| crystal | case | functional | remark | initial-state Ga 1s core-level binding energy shift relative to the Ga average in the defect-free film [eV] | initial-state Ga 1s core-level binding energy shift relative to the same atom in the defect-free structure [eV] |
|---|---|---|---|---|---|
| amorphous InGaZnO₄ with a low mass density of 5.24 g cm⁻³ | Ga atom (bonded to 5 O; to 4 O without the defect; 3.39 Å from the defect) at an O vacancy holding two H (charge +2; as one H on metal and a hydroxyl; the missing O was bonded to 2 In and 2 Zn; nearest metals In at 2.0 Å, In at 2.2 Å, Zn at 2.2 Å, Zn at 2.3 Å and Ga at 3.4 Å) | r2SCAN meta-GGA | not checked against measurements; a learned potential made the glass; without the cell's charged background, about 0.2 eV higher per unit of positive charge; with the core hole its sign may differ | 0.43 | 0.26 |